First-principles data

Within PBEsol on HSE06 geometries, Rh on In's site in bixbyite In2O3 (Ia-3) (charge +2, spin 1, on the In site with 6 O at a mean 2.18 Å, about Ci symmetry, nucleus: In with 6 O at 2.12 to 2.28 Å, 3.35 Å from the atom with the most spin, mean of 2 alike) is found to have a ¹¹⁵In nuclear quadrupole coupling constant of 148 MHz and a spin density integrated over the atom's Voronoi cell of -0.001 electrons.